First-principles data

Compound & Symmetry & Theory & Electron band mass [m_0] \\
\hline
Na$_2$SnTeO$_6$ & R-3 & PBE & 0.55 \\